Calculated properties

## HfTiFe3Sb2 in R3m, on the lattice of HfTiFe3As2
HSE06 results
average nearest-neighbor distance: 2.448 angstrom
mean distance between the Sb site and its first-shell neighbors: 2.588 angstrom